[r²SCAN+D3(BJ)] Sr-Li-Mg-In compound Sr6LiMgIn4 (C2/m, no. 12): volume per atom = 33.6 Å^3/atom
[r²SCAN] YHOS (P21/m): volume per atom = 15.5 Å^3/atom
[vdW-DF3-opt2] gold fluoride (AuF2) (Cmce, no. 64): volume per atom = 15.6 Å^3/atom
[PBEsol] Zr-V-Ru compound Zr5VRu4 (P4/mmm, no. 123) (remark: not the ground state; doubtful): volume per atom = 17.0 Å^3/atom
[r²SCAN] Ti4GaGeN2 (P-6m2, no. 187): volume per atom = 12.8 Å^3/atom
[r²SCAN] Cr-Pd compound Cr3Pd2 (I4/mmm, no. 139): volume per atom = 12.9 Å^3/atom
[PBEsol] Sc8C4Sb2AsP (Imm2, no. 44): volume per atom = 16.6 Å^3/atom
[PBEsol] scandium tin nitride (Sc2SnN) (P6_3/mmc, no. 194): volume per atom = 16.5 Å^3/atom
[SevenNet-l3i5 (machine-learned potential)] cesium rhodium oxide (Cs4RhO4) (C2/m, no. 12): volume per atom = 25.5 Å^3/atom
[r²SCAN] TaV5C4 (C2/m): volume per atom = 10.8 Å^3/atom
[HISS] Pb2TeS (Pmmm, no. 47): volume per atom = 30.3 Å^3/atom
[r²SCAN+D3(BJ)] Rh-Sn compound Rh8Sn (I4/mmm, no. 139): volume per atom = 14.2 Å^3/atom
[r²SCAN] Mo2GeSi3 (P4mm, no. 99): volume per atom = 13.8 Å^3/atom
[PET-OMat-S (machine-learned potential)] manganese iron germanide (Mn2Fe3Ge3) (R-3m, no. 166): volume per atom = 11.7 Å^3/atom
[PET-OMAD-S (machine-learned potential)] W-Ru-Ir compound W4RuIr3 (Fmm2, no. 42): volume per atom = 14.7 Å^3/atom
[PBEsol] Ba4In2TeSe7 (P1, no. 1): volume per atom = 31.4 Å^3/atom
[PBEsol] Ta-Co-Ru-Al compound Ta4Co7RuAl4 (P-43m, no. 215): volume per atom = 13.0 Å^3/atom
[SevenNet-0 (machine-learned potential)] LaIrGe2Si (I4mm, no. 107): volume per atom = 19.7 Å^3/atom
[r²SCAN] LaAuZnAs2 (P3m1): volume per atom = 22.8 Å^3/atom
[PET-OMAD-S+D3(BJ) (machine-learned potential)] In2AsSb (Pmc2_1, no. 26): volume per atom = 30.2 Å^3/atom
[PBEsol] RuAsS (P21): volume per atom = 15.9 Å^3/atom
[PET-MAD-S 1.6 (machine-learned potential)] strontium palladium tin arsenide (SrPd2SnAs) (Fmm2, no. 42): volume per atom = 21.8 Å^3/atom
[MACE-MPA-0 (machine-learned potential)] tin bismuth arsenide (Sn4BiAs2) (C2/m, no. 12): volume per atom = 27.6 Å^3/atom
[PBEsol] SrCa2LaNi8 (R3m): volume per atom = 15.3 Å^3/atom